Computed values

Br1 Cl1 H1 Tl1 (010) (Cm), 7.5 Å film / PET-OMAD-S (machine-learned potential) / surface energy: 0.09 J/m^2
Ag1 Cl6 Na1 (P-1), neutral interstitial lithium atom (Li_i), 32-atom cell, from the pure elements / HSE06+D3(BJ) (remark: doubtful: it includes the strain energy of another functional's geometry) / formation energy: -3.53 eV
In3Se4 (R-3m), Al substituting for In (3-fold site), 1 in 12 / r2SCAN+D3(BJ) / substitutional energy: -0.33 eV
B2 Ba2 Co1 O6 (C2/m) / PBEsol+U (remark: not the ground state) / calculated band gap: 2.33 eV
Ag1 Ca1 Cu4 (F-43m), neutral silver on the calcium site (Ag_Ca), 24-atom cell, from the pure elements / DFT (r2SCAN) / formation energy: 1.06 eV
SrTiF6 (R-3m), (11-20) surface, 3.6 Å film / hybrid DFT (HSE06) / mean distance to the closest neighbouring atom: 1.944 Å / slab thickness between the outermost nuclei: 2.521 Å / minimum nearest-neighbour distance: 1.866 Å
pyrochlore europium stannate, oxygen-site sulfur (S_O) (next to 4 Eu), 1 in 28 / MS0 (remark: doubtful: it includes the strain energy of another functional's geometry) / substitutional energy: 5.21 eV
TiNb2Si2 (P4/mbm) / PET-MAD-S 1.6 (machine-learned potential) / V/N: 15.6 Å³ per atom